Simulation summary

amorphous HfO2 with 6.7 OH groups/nm², surface Hf atom (bonded to 6 O, and to O of the adsorbate; 3.0 Å below the adsorbate-free surface's top heavy atom) beside the adsorbed product of the step O-H* + Ti(OiPr)4 → O-Ti(OiPr)3* + iPrOH, θ = 0.84 nm⁻²; HSE06 ΔSCF on r2SCAN+rVV10 geometries (remark: its lab check passed, but had no case like this; one small patch, and a learned potential made the glass; its calibration, in a metal, may not carry over; the product may have lower forms; less sure for a transition metal in a compound); binding energy E_b of the hafnium 4f7/2 level with respect to the vacuum level of the surface without adsorbates (calibrated to one measured line) 21.01 eV